Relaxed structures from a DFT study of randomly placed Ar atoms on Ir sites in Ir (Fm-3m); 5.8 per 100 lattice sites

They can include metastable forms, forms that only their symmetry keeps from distorting, and reference structures, such as a clean host or a free molecule. Many lattices were held, and may come from another functional. Learned potentials proposed many of the starting structures, and made any amorphous part.

A periodic cell (12 Ar and 196 Ir atoms), relaxed in PBEsol with the lattice free:
208
Lattice="3.8626 -9.6547 9.6473 3.8797 -7.7395 -11.5992 13.527 5.7891 -0.007" pbc="T T T"
Ir 9.83 -4 -9.785
Ir 5.787 -7.749 -9.697
Ir 7.732 -5.847 -9.732
Ir 11.66 -5.843 -9.686
Ir 17.4 -3.878 -9.673
Ir 13.565 -3.95 -9.62
Ir 15.526 -1.952 -9.602
Ir 9.616 -9.642 -7.762
Ir 11.655 -7.801 -7.788
Ir 7.675 -7.7 -7.82
Ir 5.756 -5.86 -7.766
Ir 9.721 -5.768 -7.821
Ir 17.406 -5.831 -7.76
Ir 11.661 -3.947 -7.758
Ir 15.488 -3.898 -7.764
Ar 7.692 -3.746 -7.811
Ir 13.503 -1.956 -7.771
Ir 5.814 -9.669 -7.713
Ir 3.864 -7.756 -7.713
Ir 13.56 -5.846 -7.733
Ir 15.486 -0.013 -7.693
Ir 5.812 -11.674 -5.891
Ir 5.822 -7.717 -5.874
Ir 17.429 -7.732 -5.852
Ir 17.366 -3.906 -5.874
Ir 7.733 -9.71 -5.844
Ir 13.521 -7.784 -5.834
Ar 9.546 -7.58 -5.8
Ir 3.909 -5.811 -5.827
Ir 7.633 -5.766 -5.801
Ir 11.691 -5.784 -5.802
Ir 15.475 -5.817 -5.809
Ir 13.564 -3.896 -5.828
Ir 11.688 -1.983 -5.78
Ir 15.459 -2.014 -5.844
Ir 13.516 -0.03 -5.84
Ir 9.641 -11.583 -5.746
Ir 11.49 -9.525 -5.706
Ir 9.731 -4.018 -5.708
Ir 5.743 -3.855 -5.742
Ir 7.633 -1.861 -5.623
Ir 17.42 -9.617 -3.969
Ir 9.734 -1.954 -3.985
Ir 9.671 -13.565 -3.873
Ir 7.772 -11.675 -3.879
Ir 15.461 -11.616 -3.943
Ar 5.827 -9.71 -3.877
Ir 15.469 -7.753 -3.862
Ir 3.856 -7.72 -3.878
Ir 19.348 -7.714 -3.901
Ir 17.359 -5.874 -3.901
Ir 5.761 -5.837 -3.865
Ir 13.561 -5.815 -3.884
Ir 7.73 -3.937 -3.946
Ir 11.616 -3.893 -3.862
Ir 15.532 -3.87 -3.902
Ir 3.885 -3.809 -3.856
Ir 13.519 -2.023 -3.865
Ir 5.713 -1.899 -3.872
Ir 11.623 -0.015 -3.885
Ir 7.708 0.069 -3.877
Ir 13.473 1.994 -3.871
Ir 11.534 -11.603 -3.774
Ir 9.604 -9.711 -3.826
Ir 13.541 -9.629 -3.846
Ir 7.705 -7.702 -3.786
Ir 11.663 -7.714 -3.844
Ir 9.687 -5.76 -3.764
Ar 15.393 0.037 -3.757
Ir 13.661 -11.627 -2.05
Ir 9.642 -15.483 -1.954
Ir 11.596 -13.62 -1.989
Ir 15.478 -13.599 -2.009
Ir 7.724 -13.544 -1.958
Ir 9.607 -11.628 -1.954
Ar 17.473 -11.619 -1.958
Ir 21.237 -11.606 -1.959
Ir 15.468 -9.68 -2.013
Ir 11.588 -9.613 -1.997
Ir 19.386 -9.632 -1.97
Ir 17.472 -7.793 -2.033
Ir 13.501 -7.709 -1.964
Ir 15.476 -5.751 -2.019
Ir 15.465 -2.106 -1.966
Ar 7.779 -1.994 -1.973
Ir 11.564 -1.947 -1.958
Ir 5.822 -11.665 -1.89
Ir 7.794 -9.649 -1.869
Ir 5.814 -7.683 -1.88
Ir 9.669 -7.729 -1.95
Ir 3.987 -5.803 -1.945
Ir 7.733 -5.751 -1.913
Ir 11.621 -5.836 -1.927
Ir 5.764 -3.89 -1.928
Ir 9.742 -3.927 -1.914
Ir 13.513 -3.903 -1.937
Ir 17.377 -3.899 -1.898
Ir 1.949 -3.691 -1.929
Ir 3.901 -1.898 -1.921
Ir 9.724 0.041 -1.941
Ir 13.394 -0.024 -1.94
Ir 5.755 0.052 -1.94
Ir 11.608 1.948 -1.941
Ir 13.507 3.868 -1.942
Ar 15.468 -0.022 -0.162
Ir 9.544 -13.595 -0.083
Ir 13.65 -9.53 -0.073
Ir 7.71 -15.477 -0.012
Ir 7.768 -11.591 -0.008
Ar 11.732 -11.616 -0.009
Ir 15.421 -11.549 -0.018
Ir 5.808 -9.688 -0.026
Ir 17.466 -9.691 0.022
Ir 9.63 -9.62 0.019
Ir 3.927 -7.797 -0.007
Ir 11.637 -7.784 -0.005
Ir 7.718 -7.731 -0.011
Ir 19.301 -7.746 -0.005
Ar 15.619 -7.638 -0.009
Ir 5.78 -5.786 0.024
Ir 9.682 -5.795 -0.005
Ir 13.492 -5.783 -0.006
Ir 17.469 -5.752 -0.004
Ir 11.616 -3.875 -0.016
Ir 15.458 -3.892 0.008
Ir 3.884 -3.8 -0.009
Ir 9.744 -1.955 0.029
Ir 13.492 -1.996 -0.029
Ir 1.907 -1.94 0.011
Ir 5.758 -1.925 0.039
Ir 3.856 -0.006 -0.012
Ir 7.74 0.028 0.004
Ir 11.632 -0.014 -0.003
Ir 5.798 1.883 -0.031
Ir 9.686 1.952 -0.019
Ir 13.494 1.974 -0.004
Ir 11.641 3.816 -0.01
Ir 7.745 -3.913 0.101
Ir 7.742 -1.863 1.825
Ir 7.757 -13.532 1.917
Ir 5.816 -11.585 1.935
Ir 15.499 -9.687 1.935
Ir 7.709 -9.638 1.933
Ir 5.805 -7.733 1.933
Ir 9.642 -7.712 1.913
Ir 7.733 -5.851 1.884
Ir 11.615 -5.818 1.928
Ir 5.73 -3.867 1.878
Ir 9.753 -3.879 1.887
Ir 13.554 -3.887 1.905
Ir 17.404 -3.868 1.92
Ir 3.837 -1.93 1.931
Ir 11.639 -1.945 1.919
Ir 5.801 0 1.939
Ir 9.7 0.015 1.874
Ir 13.51 -0.007 1.947
Ir 11.605 1.929 1.917
Ar 13.382 -11.594 2.012
Ir 9.546 -11.508 2.004
Ir 11.479 -9.552 1.987
Ir 13.487 -7.778 1.959
Ir 17.474 -7.726 1.997
Ir 3.882 -5.807 1.955
Ir 15.468 -5.739 1.988
Ir 1.935 -3.829 1.969
Ir 15.46 -1.979 1.957
Ir 5.823 -13.475 3.823
Ir 3.858 -7.735 3.845
Ir 7.711 -7.688 3.849
Ir 15.475 -7.736 3.804
Ir 9.713 -5.9 3.792
Ir 13.542 -5.8 3.844
Ir 17.403 -5.797 3.842
Ir 11.655 -3.867 3.791
Ir 13.529 -1.94 3.843
Ir 9.762 -1.813 3.766
Ir 11.617 0.021 3.849
Ir 15.463 -0.023 3.795
Ir 7.7 -11.575 3.861
Ir 5.774 -9.647 3.865
Ir 9.622 -9.624 3.892
Ir 13.531 -9.578 3.933
Ir 11.604 -7.713 3.87
Ir 5.751 -5.84 3.862
Ir 3.903 -3.876 3.852
Ir 15.478 -3.861 3.866
Ar 7.75 -3.768 3.862
Ar 9.504 -3.879 5.677
Ir 5.8 -11.587 5.769
Ir 7.702 -9.632 5.804
Ir 5.771 -7.745 5.782
Ir 9.653 -7.677 5.789
Ir 13.555 -7.724 5.784
Ir 7.636 -5.916 5.835
Ir 3.852 -5.808 5.781
Ir 11.642 -5.826 5.777
Ir 15.46 -5.78 5.757
Ir 13.497 -3.871 5.806
Ir 17.404 -3.861 5.778
Ir 11.631 -1.899 5.767
Ir 15.463 -1.941 5.756
Ir 13.529 -5.844 7.648
Ir 15.502 -3.857 7.637
Ir 5.769 -9.664 7.72
Ir 11.607 -7.771 7.708
Ir 3.85 -7.732 7.708
Ir 7.686 -7.745 7.723
Ir 9.651 -5.845 7.745

A periodic cell (12 Ar and 196 Ir atoms), relaxed in PBEsol with the lattice free:
208
Lattice="3.8627 -7.731 -11.5927 -11.6079 3.8687 -7.7374 7.7229 11.5831 -3.8563" pbc="T T T"
Ir -0.001 7.708 -23.134
Ir -1.801 3.844 -21.225
Ir 0.022 5.783 -21.224
Ir -1.848 1.793 -19.384
Ar -3.963 3.83 -19.352
Ir 0.07 3.871 -19.352
Ir -1.875 5.939 -19.38
Ir 0.042 7.71 -19.377
Ir -3.813 0.013 -19.278
Ir 1.936 5.802 -19.328
Ir -5.745 -1.988 -19.205
Ar -2.096 3.882 -17.557
Ir 3.78 1.951 -17.463
Ir 5.73 3.965 -17.453
Ir -5.768 -3.871 -17.382
Ir -7.722 -1.924 -17.384
Ir -3.822 -1.931 -17.374
Ir -5.831 -0.009 -17.41
Ir -1.91 0.037 -17.368
Ir 0.034 1.898 -17.39
Ir 1.885 3.863 -17.379
Ir 3.848 5.783 -17.384
Ir 0.026 5.882 -17.39
Ir -2.004 7.655 -17.362
Ir 1.997 7.681 -17.385
Ar -0.077 9.594 -17.412
Ir -3.927 1.801 -17.304
Ir -3.968 5.931 -17.326
Ir -3.824 -3.863 -15.464
Ir -5.74 -1.945 -15.498
Ir 1.9 -1.871 -15.496
Ir -7.732 0.038 -15.491
Ir -0.038 -0.017 -15.476
Ir 1.922 1.952 -15.462
Ar 5.823 1.986 -15.512
Ir 3.784 3.924 -15.454
Ar -0.006 -3.888 -15.432
Ir -1.975 -1.891 -15.445
Ir -3.862 -0.023 -15.425
Ir 3.776 -0.035 -15.43
Ir -5.8 1.912 -15.423
Ir -1.933 1.904 -15.404
Ir -3.905 3.865 -15.389
Ir 0.011 3.864 -15.425
Ir 7.814 3.948 -15.403
Ir -1.937 5.828 -15.404
Ir 1.901 5.802 -15.449
Ir 5.798 5.766 -15.443
Ir -3.892 7.748 -15.43
Ir -0.005 7.668 -15.384
Ir 3.851 7.707 -15.433
Ir 1.978 9.634 -15.41
Ir -2 9.661 -15.391
Ir 3.756 -1.933 -13.578
Ir 1.858 0.019 -13.566
Ir 5.752 -0.023 -13.625
Ir -1.963 3.867 -13.557
Ir -0.007 9.686 -13.558
Ir 0.045 -5.889 -13.466
Ir -1.998 -3.867 -13.47
Ir 1.899 -3.804 -13.462
Ir -3.907 -1.939 -13.524
Ir -0.029 -1.879 -13.454
Ir -5.748 0.008 -13.521
Ir -1.926 -0.014 -13.506
Ir -7.665 1.818 -13.471
Ir -3.847 1.934 -13.523
Ir -0.005 1.933 -13.523
Ir 3.807 1.98 -13.518
Ir 7.789 2.007 -13.509
Ir -5.839 3.868 -13.53
Ir 1.911 3.866 -13.511
Ir 5.775 3.926 -13.463
Ir 9.696 3.913 -13.509
Ir -3.87 5.795 -13.518
Ir -0.013 5.786 -13.51
Ir 3.841 5.794 -13.514
Ir 7.684 5.821 -13.497
Ir -5.772 7.724 -13.523
Ir -1.95 7.735 -13.513
Ir 1.922 7.722 -13.52
Ir 5.757 7.721 -13.512
Ir -3.906 9.625 -13.523
Ir 3.866 9.639 -13.502
Ir -1.998 11.547 -13.509
Ir -5.736 1.928 -11.653
Ir -0.042 -3.861 -11.62
Ir 5.826 -2.073 -11.572
Ir -1.953 -1.932 -11.595
Ir 1.858 -1.948 -11.565
Ar 4.017 -0.054 -11.599
Ir -7.725 -0.028 -11.606
Ir -3.848 -0.012 -11.59
Ir 0.003 0.018 -11.573
Ir -9.704 1.896 -11.566
Ir -1.943 1.94 -11.593
Ir 1.88 1.967 -11.585
Ir 5.779 2.1 -11.604
Ir -7.657 3.886 -11.604
Ir -3.859 3.865 -11.603
Ir -0.029 3.869 -11.605
Ir 3.815 3.858 -11.59
Ir 7.734 3.861 -11.574
Ir -5.781 5.791 -11.6
Ir -1.923 5.778 -11.599
Ir 1.921 5.778 -11.588
Ir 5.78 5.805 -11.584
Ir 9.574 5.805 -11.623
Ir -3.865 7.717 -11.593
Ir -0.021 7.723 -11.606
Ir 3.838 7.715 -11.586
Ir 7.701 7.723 -11.586
Ir -1.924 9.641 -11.615
Ir 1.914 9.637 -11.6
Ir -0.019 11.523 -11.55
Ir -3.832 11.605 -11.568
Ir -1.976 13.529 -11.553
Ir 1.896 -5.754 -11.501
Ir -5.7 9.659 -11.54
Ir 3.787 -3.775 -11.445
Ir -0.034 -1.935 -9.662
Ir -5.742 -0.066 -9.673
Ir -1.956 0.002 -9.676
Ir -3.901 1.937 -9.678
Ir -0.01 1.921 -9.681
Ir -9.669 3.896 -9.702
Ir -5.726 3.917 -9.664
Ir -1.946 3.852 -9.668
Ir 1.897 3.87 -9.657
Ir -7.684 5.703 -9.661
Ir -3.853 5.795 -9.684
Ir -0.032 5.787 -9.696
Ir -5.806 7.685 -9.683
Ir -1.955 7.698 -9.686
Ir 1.888 7.723 -9.695
Ir 5.77 7.697 -9.673
Ir -7.67 9.574 -9.701
Ir -0.031 9.645 -9.687
Ir -1.915 11.589 -9.678
Ir 1.91 11.571 -9.677
Ir -0.005 13.511 -9.703
Ir 1.895 -3.853 -9.625
Ir 3.847 -1.949 -9.572
Ir 1.878 0.004 -9.592
Ar -7.66 1.923 -9.621
Ir 3.852 1.986 -9.626
Ir 5.761 3.902 -9.641
Ir 3.851 5.792 -9.64
Ir 7.757 5.808 -9.64
Ir -3.817 9.641 -9.647
Ir 3.84 9.663 -9.647
Ir 5.85 0.014 -9.501
Ir 3.826 7.728 -7.891
Ir 1.893 -1.99 -7.772
Ir -0.087 0.003 -7.783
Ir 3.915 0.012 -7.82
Ir -1.953 1.925 -7.751
Ir 1.911 1.987 -7.776
Ir -0.016 3.85 -7.761
Ir -1.961 5.79 -7.76
Ir 1.85 5.789 -7.808
Ir 5.816 5.815 -7.751
Ir -3.842 7.709 -7.753
Ir -0.069 7.722 -7.801
Ir -1.949 9.676 -7.757
Ir 1.84 9.651 -7.782
Ir 1.862 13.476 -7.756
Ir -1.959 -1.942 -7.742
Ir -3.873 -0.032 -7.746
Ir -5.736 1.916 -7.693
Ir 5.776 1.943 -7.704
Ir -3.878 3.85 -7.714
Ir -7.724 3.922 -7.697
Ir 3.844 3.856 -7.745
Ir -5.799 5.808 -7.719
Ir 7.724 7.724 -7.737
Ir 5.797 9.627 -7.747
Ir -0.03 11.595 -7.735
Ir 3.831 11.609 -7.745
Ar 1.997 -0.094 -5.891
Ir -3.882 1.863 -5.864
Ir -1.931 3.876 -5.902
Ir -3.874 5.84 -5.863
Ir -0.033 5.799 -5.853
Ir 1.692 7.691 -5.896
Ir 1.894 -3.779 -5.794
Ir -0.084 -1.987 -5.817
Ir -1.903 -0.023 -5.823
Ir -0.065 1.959 -5.776
Ir 3.918 2.03 -5.795
Ir 1.882 3.784 -5.774
Ir -5.837 3.862 -5.841
Ir -1.939 7.732 -5.806
Ir 5.982 7.734 -5.761
Ir 7.747 9.714 -5.788
Ir 5.73 11.493 -5.782
Ar 3.819 6.019 -5.741
Ar 3.746 9.345 -5.673
Ir 2.014 1.838 -3.993
Ir -0.156 3.939 -4.004
Ir -0.034 -0.045 -3.881
Ir -1.98 1.863 -3.938
Ir 3.917 3.839 -3.872
Ir 1.872 5.841 -3.875
Ir 5.873 9.657 -3.778
Ir 3.971 7.675 -3.573
Ar -0.034 2.02 -1.988
Ar 1.823 3.764 -1.979

A periodic cell (12 Ar and 196 Ir atoms), relaxed in PBEsol with the lattice free:
208
Lattice="0.0131 11.596 -7.7327 0.0133 -7.7221 -11.5859 -15.4594 -0.004 0.0204" pbc="T T T"
Ir -15.319 3.799 -19.238
Ir -3.956 3.806 -19.245
Ir -11.523 1.933 -17.427
Ir -3.829 1.936 -17.38
Ir -0.009 1.92 -17.419
Ir -7.704 1.965 -17.403
Ir -5.788 3.842 -17.377
Ir -13.482 3.929 -17.39
Ir -9.639 3.811 -17.3
Ir -1.902 3.808 -17.329
Ir -1.852 -1.874 -15.472
Ir -11.532 -0.033 -15.452
Ir -3.835 -0.024 -15.458
Ir -7.635 0.121 -15.537
Ir -5.745 1.973 -15.459
Ir -3.782 3.801 -15.45
Ir -9.606 5.819 -15.488
Ir -1.932 5.826 -15.499
Ir -13.467 -1.895 -15.439
Ir -0.003 -0.036 -15.447
Ir -9.678 1.878 -15.436
Ir -1.854 1.907 -15.441
Ar -13.52 1.955 -15.409
Ir -7.729 3.82 -15.412
Ir -11.538 3.936 -15.415
Ir -0.048 3.931 -15.439
Ir -13.53 5.77 -15.415
Ar -5.741 5.848 -15.323
Ir -1.885 -3.81 -13.551
Ir -7.702 1.85 -13.557
Ir -9.638 3.877 -13.64
Ir -11.594 5.86 -13.571
Ir -13.496 -3.835 -13.502
Ir -15.433 -1.93 -13.514
Ir -11.617 -1.933 -13.457
Ar -7.827 -1.942 -13.514
Ir -3.862 -1.886 -13.463
Ir -5.707 0.019 -13.539
Ir -1.904 -0.005 -13.523
Ir -9.712 0.084 -13.461
Ir -11.568 1.916 -13.493
Ir -3.796 1.923 -13.53
Ir -0.03 1.924 -13.452
Ir -5.712 3.796 -13.478
Ir -13.528 3.914 -13.458
Ir -1.901 3.872 -13.516
Ir -3.743 5.804 -13.473
Ir 0.018 5.82 -13.529
Ir -7.772 5.902 -13.512
Ir -9.729 7.715 -13.508
Ir -9.752 -3.997 -13.401
Ir -5.821 -3.846 -13.444
Ir -13.526 -0.058 -13.445
Ar -1.896 -5.878 -11.708
Ir -5.703 1.818 -11.657
Ir -5.702 5.917 -11.699
Ir -13.526 -5.789 -11.574
Ir -15.406 -3.81 -11.565
Ir -3.877 -3.825 -11.62
Ir -1.908 -1.955 -11.584
Ir -11.616 0.022 -11.561
Ir -3.81 -0.017 -11.574
Ir 0.007 -0.02 -11.586
Ir -13.563 1.901 -11.595
Ir -1.909 1.934 -11.572
Ir -15.414 3.867 -11.563
Ar -7.786 3.895 -11.56
Ir -3.778 3.87 -11.635
Ir -13.564 5.839 -11.567
Ir -1.888 5.8 -11.582
Ir -9.662 5.954 -11.553
Ir -11.612 7.713 -11.569
Ir -3.798 7.747 -11.586
Ir 0.016 7.745 -11.599
Ar -9.721 -5.919 -11.497
Ir -5.781 -5.794 -11.517
Ir -7.718 -3.898 -11.519
Ir -11.647 -3.817 -11.543
Ir -9.743 -1.968 -11.512
Ir -13.519 -1.908 -11.526
Ir -5.737 -1.898 -11.537
Ir -7.702 0.051 -11.521
Ir -9.65 1.808 -11.545
Ar -11.447 3.892 -11.546
Ir -7.713 7.66 -11.516
Ar -5.905 3.864 -9.818
Ir -3.842 -5.786 -9.661
Ir -5.751 -3.816 -9.687
Ir 0.01 -1.915 -9.651
Ir -5.774 0.04 -9.658
Ir -1.887 0.001 -9.655
Ir -3.784 1.881 -9.666
Ir -1.94 3.871 -9.661
Ir -3.793 5.847 -9.654
Ir 0.011 5.808 -9.663
Ir -5.777 7.703 -9.657
Ir -1.89 7.775 -9.664
Ir -7.716 9.672 -9.687
Ir -15.418 -5.787 -9.593
Ir -11.662 -5.768 -9.565
Ir -7.689 -5.812 -9.623
Ir -13.555 -3.86 -9.644
Ir -9.675 -3.81 -9.622
Ir -1.902 -3.823 -9.623
Ir -11.622 -1.927 -9.616
Ir -7.713 -1.942 -9.641
Ir -3.811 -1.924 -9.645
Ir -13.539 0.016 -9.621
Ir -9.683 -0.031 -9.619
Ir -7.819 1.797 -9.584
Ir -15.442 1.933 -9.635
Ir -11.605 1.869 -9.575
Ir -13.568 3.866 -9.594
Ir -11.585 5.867 -9.582
Ir -7.804 5.935 -9.557
Ir -13.521 7.718 -9.648
Ir -9.675 7.776 -9.61
Ir -15.409 9.612 -9.645
Ir -3.864 9.611 -9.643
Ir -11.605 9.659 -9.641
Ir -9.654 3.861 -9.496
Ir -7.772 -3.842 -7.775
Ir -5.728 -1.96 -7.778
Ir -15.445 -3.862 -7.694
Ir -11.608 -3.847 -7.714
Ir -3.77 -3.798 -7.731
Ir -13.529 -1.94 -7.707
Ir -9.722 -1.925 -7.746
Ir -1.9 -1.904 -7.72
Ir -11.613 -0.018 -7.681
Ir -7.705 -0.002 -7.723
Ir -3.842 0 -7.745
Ir 0.011 0 -7.719
Ir -13.525 1.937 -7.71
Ir -9.677 1.887 -7.7
Ir -5.775 1.884 -7.702
Ir -1.91 1.938 -7.74
Ir -11.6 3.869 -7.732
Ir -7.776 3.851 -7.699
Ir -3.811 3.87 -7.69
Ir 0.011 3.87 -7.741
Ir -13.528 5.783 -7.721
Ir -9.671 5.804 -7.654
Ir -5.767 5.835 -7.706
Ir -1.915 5.792 -7.729
Ir -15.44 7.729 -7.719
Ir -11.589 7.749 -7.7
Ir -3.847 7.741 -7.744
Ir -7.718 7.776 -7.705
Ir -13.507 9.638 -7.679
Ir -5.785 9.643 -7.746
Ir -1.922 9.629 -7.686
Ir -9.642 9.731 -7.729
Ir -11.666 11.538 -7.733
Ir -7.637 11.556 -7.736
Ir -3.838 1.876 -5.866
Ir -5.845 3.842 -5.936
Ir -1.854 3.862 -5.854
Ir -7.643 5.824 -5.851
Ir -3.832 5.864 -5.87
Ir -1.909 -3.856 -5.806
Ir -13.534 -3.848 -5.768
Ir -5.71 -3.808 -5.755
Ir -15.445 -1.928 -5.772
Ir -11.588 -1.924 -5.773
Ir -3.853 -1.911 -5.79
Ir -13.516 -0.004 -5.795
Ir -9.723 0.025 -5.771
Ir -5.746 0.007 -5.813
Ir -1.905 -0.002 -5.774
Ir -15.435 1.932 -5.787
Ir -11.606 1.937 -5.767
Ir -7.73 1.86 -5.801
Ir -9.673 3.794 -5.833
Ir -13.506 3.863 -5.796
Ir -15.435 5.806 -5.79
Ir -11.629 5.803 -5.802
Ir -13.516 7.676 -5.827
Ir -1.909 7.717 -5.79
Ir -9.647 7.781 -5.844
Ir -5.765 7.759 -5.813
Ar -7.754 -1.974 -5.739
Ir -7.605 3.75 -3.956
Ir -1.909 -1.983 -3.918
Ir -15.39 0.006 -3.908
Ir -3.878 0.05 -3.914
Ir -5.832 1.846 -3.893
Ir -13.524 1.934 -3.884
Ir -1.893 1.981 -3.912
Ir -11.628 3.836 -3.869
Ar -3.947 3.922 -3.939
Ir -0.022 3.892 -3.898
Ir -5.821 5.859 -3.914
Ir -13.526 -1.931 -3.841
Ir -9.744 -1.925 -3.789
Ir -5.72 -1.925 -3.816
Ir -11.609 0.001 -3.843
Ir -7.754 0.033 -3.798
Ir -9.666 1.973 -3.816
Ar -9.507 5.721 -3.826
Ir -9.668 -0.048 -1.962
Ir -11.658 1.919 -1.977
Ir -15.333 2.015 -1.996
Ir -7.684 1.967 -1.951
Ir -3.988 1.991 -1.985
Ir -13.569 0.002 -1.924
Ir -5.767 -0.023 -1.943
Ar -1.92 0.071 -1.914
